Simulation summary

compound & case & theory & remark & result \\
\hline
the gas-phase protolysis SiH2I2 + PH3 → PH2SiH2I + HI & - & ωB97X-D3(BJ) & - & distance between the newly bonded H and I atoms in the second product 1.61 angstrom; H–I Mayer bond order in the second product (new bond) 0.99 \\
amorphous In-Ga-O with In:Ga = 1:1 & O atom (bonded to 2 In and 1 Ga; 2.74 Å from the defect) at an O vacancy holding one H (charge -1; as H on metal; the missing O was bonded to 4 In; nearest metals In at 2.0 Å, In at 2.1 Å, In at 2.3 Å, In at 2.4 Å and In at 3.8 Å) & HSE06 on r²SCAN geometries & such values missed their lab check; a learned potential made the glass; it may ionize in a larger cell; metals trap two of the electrons, and in HSE06 such forms are almost never as stable as charge +1 & ¹⁷O quadrupole coupling C_Q (eQV_zz/h) 5.94 MHz \\